DFT results

rhombohedral iron cobalt germanide (Fe4CoGe2) in R-3m, rhombohedral | DFT-PBEsol | electronic density of states near the Fermi level (within about 0.4 eV): 0.626 states/eV per atom | spin polarisation in the vicinity of the Fermi level: 6.00 % | max. atomic spin moment ms: 2.331 μ_B
tetragonal Sc-Co-Al compound ScCoAl5 in P4/mmm, tetragonal, neutral antisite Al on the Sc sublattice, 28-atom host supercell | rMS-RPBEl | electronic density of states near the Fermi level (within about 0.4 eV): 0.394 states/eV per atom
orthorhombic molybdenum vanadium telluride (Mo3VTe8) in Pmm2, orthorhombic, neutral vacant Te site (site 3 of 4), 24-atom host supercell | DFT-r2SCAN (remark: doubtful) | electronic density of states near the Fermi level (within about 0.4 eV): 0.313 states/eV per atom | spin polarisation in the vicinity of the Fermi level: -2.75 % | total spin moment ms of the cell: 1.125 μ_B | max. atomic spin moment ms: 1.684 μ_B
CoPtGeSi in Pmc21, Ga substituting for Co, 1 in 8 | DFT-PBEsol | electronic density of states near the Fermi level (within about 0.4 eV): 0.300 states/eV per atom
B2 PdAl in Pm-3m | DFT (LDA) | electronic density of states near the Fermi level (within about 0.4 eV): 0.334 states/eV per atom
monoclinic titanium oxide (Ti5O2) in C2/c, monoclinic | DFT-HSE06 | electronic density of states near the Fermi level (within about 0.4 eV): 0.371 states/eV per atom
AuCu5Sn4Bi2 in P3m1, Ag substituting for Bi (next to 6 Cu), 1 in 6 | DFT-r2SCAN | electronic density of states near the Fermi level (within about 0.4 eV): 0.341 states/eV per atom
WCrFeAl in F-43m, Si substituting for Al, 1 in 8 | DFT-PBEsol | electronic density of states near the Fermi level (within about 0.4 eV): 0.973 states/eV per atom | spin polarisation in the vicinity of the Fermi level: -35.80 % | total spin moment ms of the cell: 6.47 μ_B | max. atomic spin moment ms: 0.546 μ_B
MgPt5Ga in P4/mmm, neutral B interstitial, 28-atom cell | r²SCAN+SOC | electronic density of states near the Fermi level (within about 0.4 eV): 0.607 states/eV per atom
cubic Cr-Ir compound Cr2Ir in Fd-3m, cubic, neutral vacant Ir site, 24-atom host supercell | vdW-DF-cx+U | electronic density of states near the Fermi level (within about 0.4 eV): 0.741 states/eV per atom
tetragonal Mg-Ga-Al compound MgGa6Al in P4/mmm, tetragonal, neutral vacant Mg site, 32-atom host supercell | DFT-r2SCAN | electronic density of states near the Fermi level (within about 0.4 eV): 0.348 states/eV per atom
hexagonal hafnium cobalt phosphide (Hf2Co12P7) in P-6, hexagonal, neutral vacant P site (site 1 of 3), 42-atom host supercell | DFT-r2SCAN | electronic density of states near the Fermi level (within about 0.4 eV): 0.406 states/eV per atom | spin polarisation in the vicinity of the Fermi level: 4.58 % | total spin moment ms of the cell: 17.25 μ_B | max. atomic spin moment ms: 1.499 μ_B